Simulation summary

Q: What does DFT-LDA give for Ti2Te3Se3 [Pm, no. 6] (remark: doubtful: it includes the strain energy of another functional's geometry)?
A: The mixing energy relative to TiSe3 and TiTe3 in the P21/m structure is -1.907 meV per atom.